Within PBEsol (partly with r²SCAN force constants) + T-matrix and Boltzmann transport, a substitutional Cd impurity at the Al site in α-aluminum oxide (charge -1, no free-carrier scattering, 1e20 defects/cm³) (remark: the same calculation in r2SCAN missed its lab check on dopants that give free carriers; the defect's scattering is probably a little low; may not be converged in the phonon mesh) is found to have a κ_L (⊥ c, 300 K) of 26.0 W/m·K and a c-axis lattice thermal conductivity κ_L at 300 K of 26.3 W/m·K.

Si on Zr's site in monoclinic ZrO2 [P21/c] (net spin 1 μB at charge -1 and 0 μB at charge -2) was studied in DD-r²SCAN (remark: a lower electronic state was found; such values missed their lab check), where its vertical photoionization energy for electron emission from charge state -2 equals 1.77 eV.

Within CCSD(T)//ωB97X-D3(BJ), the gas-phase dissociative electron attachment e⁻ + GeH(NMe2) → Ge(NMe2) + H⁻ (remark: not checked against measurements) is found to have a 0 K thermochemical threshold energy of 2.25 eV.

Pca2₁ ZrO₂ with 6.25% Ga on cation sites, compensated by vacancies on 1.56% of O sites ((111) film at +1% biaxial strain, one quasi-random Zr30Ga2O63 cell) was studied in r²SCAN+rVV10, where its density equals 5.921 g/cm^3 and its effective IR-active phonon frequency equals 278 cm^-1.

A Ga atom (bonded to 4 O; 3.65 Å from the defect) at an O vacancy holding one H (charge -1; as H on metal; the missing O was bonded to 2 In and 1 Ga; nearest metals In at 1.9 Å, In at 2.5 Å, Ga at 3.1 Å, Ga at 3.7 Å and Ga at 3.8 Å) in InGaZnO₄ in the amorphous state was studied in r2SCAN meta-GGA (remark: not checked against measurements; a learned potential made the glass; it may ionize in a larger cell; metals trap two of the electrons, and in HSE06 such forms are almost never as stable as charge +1; without the cell's charged background, about 0.2 eV higher per unit of positive charge; with the core hole its sign may differ), where its Ga 1s XPS binding energy shift (initial-state approximation) referenced to the mean of all Ga sites in the defect-free film equals -0.43 eV and its initial-state ΔBE(Ga 1s) vs. the same atom without the defect equals 0.04 eV.

Within r²SCAN on r²SCAN+rVV10 geometries, one He atom in OSG (SiCOH) with two methyl groups per three Si atoms (modeled as Si₂₇C₁₈O₄₅H₅₄) (at one cell's lowest site, centred 3 Å from the nearest atom of the undisturbed glass, closest contact He to H 3.01 Å) (remark: not checked against measurements; the glass is a bond-switching model) is found to have a solution energy E_sol (gas-phase reference, negative = bound) of -0.01 eV.

gaseous BMe(NEt2) (name: (diethylamido)(methyl)boron) was studied in B2GP-PLYP-D3(BJ)//ωB97X-D3(BJ) (remark: not checked against measurements; more diffuse functions might bind the anion more; the ion is at best metastable), where its electron affinity (adiabatic) equals -0.19 eV and its VDE of the anion equals 0.04 eV.

Within r2SCAN meta-GGA, germanium [Fd3̄m, cubic] (in compression along [110], other stresses relaxed) is found to have an E_strain at 0.8% compressive strain of 0.6 meV per atom, an E_strain at 2% compressive strain of 3.9 meV per atom, an E_strain at 4% compressive strain of 16.6 meV per atom, an E_strain at 6% compressive strain of 39.2 meV per atom, an E_strain at 8% compressive strain of 72.8 meV per atom and an E_strain at 10% compressive strain of 117.6 meV per atom.

Interstitial lithium at a (0001) single Shockley-type stacking fault, (4,2) in Zhdanov notation, in silicon carbide [P6₃mc, hexagonal] (6H polytype, Zhdanov numbers counted towards the Si face, charge +1) was studied in HSE06 on r²SCAN geometries (remark: not checked against measurements), where its energy of segregation from the guest's lower-energy side of the polar fault to its preferred site within or next to the fault (negative when bound) equals 0.000 eV.

Within LAK on r²SCAN geometries, an O atom (neighbours Ga at 1.94 Å (which has 4 O), Zn at 1.99 Å (4 O), Zn at 2.00 Å (4 O), Zn at 2.10 Å (4 O); 2.54 Å from the defect) at interstitial H (charge 0; as H on metal; nearest metals Ga at 1.8 Å, Zn at 2.6 Å, Zn at 2.7 Å, Ga at 2.7 Å and In at 3.1 Å) in amorphous oxide with a metal composition of In:Ga:Zn = 5:1:6 (remark: a learned potential made the glass; this form is never the stable one in HSE06) is found to have a ¹⁷O isotropic hyperfine coupling constant of -32.2 MHz, a smallest-magnitude principal component of the oxygen-17 hyperfine interaction of -21.1 MHz, an oxygen-17 principal hyperfine parameter A of intermediate magnitude of -21.3 MHz and a principal value of A(¹⁷O) with the largest magnitude of -54.3 MHz.

A substitutional C impurity at the O site in wurtzite beryllia was studied in DD-RSH-CAM (remark: this charge state isn't settled), where its d_min(C–O), q = +6 equals 1.39 Å, its C dopant offset from the lattice site at q = +6 equals 1.60 Å, its d_min(C–O), q = +4 equals 1.28 Å, its C dopant offset from the lattice site at q = +4 equals 1.59 Å, its d_min(C–O), q = +3 equals 1.23 Å and its C dopant offset from the lattice site at q = +3 equals 0.77 Å.

The reaction MoCl5 → MoCl4* + Cl* at a full inhibitor layer of acetylacetone (enol) (bound by Hacac → C5H7O2* + ½ H2; 3.3 per nm²) on bare Mo(110) (1.54 nm² cell, gas at 10 Pa) was studied in transition-state theory on r²SCAN+rVV10 (remark: not checked against measurements; each molecule is taken to wait as the bound ion; from a constrained structure, not a true saddle; the adsorbed precursor is ionized, so this holds only at about one per cell; the top may be a constrained point on the way into the layer; with estimated vibrations), where its log10 of the frequency factor for reaction of the adsorbed molecule in s⁻¹ at 400 °C equals 12.0 and its common logarithm of the forward reaction rate coefficient (per second, from the adsorbed state) at 400 °C equals 4.1.

(La, Al) co-substituted perovskite SrTiO₃ (1 La on Sr sites and 1 Al on Ti sites per 4 formula units) (lowest arrangement found, stress-free, space group P2, pseudocubic axes a ≤ b ≤ c, single domain at 0 K and fixed strain) was studied in r²SCAN+rVV10 with PBEsol's Born charges and ε∞ (remark: this method missed its lab check; a very soft mode makes the permittivity uncertain along one axis; functionals disagree on whether it's polar; omits the quantum motion that keeps real SrTiO3 non-polar), where its ⟨ε_s⟩ equals 128, its static dielectric constant along a equals 228, its b-axis static dielectric constant equals 92.3 and its total (ionic + electronic) dielectric constant in the c direction equals 62.6.

Within ωB97X-D3(BJ), gaseous RuO2Br (name: bromodioxoruthenium) is found to have a harmonic frequency ω_1 (of 6 modes, lowest first) of 132 cm^-1, a harmonic frequency ω_2 (of 6 modes, lowest first) of 147 cm^-1, a harmonic frequency ω_3 (of 6 modes, lowest first) of 265 cm^-1, a harmonic frequency ω_4 (of 6 modes, lowest first) of 370 cm^-1, a harmonic frequency ω_5 (of 6 modes, lowest first) of 1006 cm^-1 and a harmonic frequency ω_6 (of 6 modes, lowest first) of 1088 cm^-1.

Interstitial H in vanadium aluminum carbide [P6₃/mmc, hexagonal] (another low site, H next to 1 Al and 3 V, 1.53 Å from the nearest ideal Al site) was studied in r2SCAN meta-GGA (remark: not checked against measurements), where its relative energy (above r2SCAN's most stable site, which has H next to 3 V and 3 Al and 1 C; without zero-point energy) equals 0.07 eV.

Within HSE06 hybrid DFT, polar orthorhombic (Pca21) Hf0.5Zr0.5O2 with Gd on 6.25% of the cation sites, Ga on 6.25% of the cation sites and compensating vacancies on 3.12% of the O sites (stress-free, one quasi-random Hf14Zr14Gd2Ga2O62 cell, single domain, axis 1 the long one and 3 along the polarization as counted from fluorite) (remark: not checked against measurements) is found to have a C11 of 322 GPa, a C22 of 391 GPa, a C33 of 385 GPa, a C23 of 129 GPa, a C13 of 101 GPa and a C12 of 127 GPa.